First-principles data

At the r2SCAN+U level, NaFe2O3 (No. 12) shows a D_calc of 4.84 g/cm³, an energy relative to competing phases of 48 meV per atom and a DOS at E_F of 0.26 per eV per atom.

According to r2SCAN, C2A (No. 26) has a total magnetic moment per atom of 0.00 μB per atom.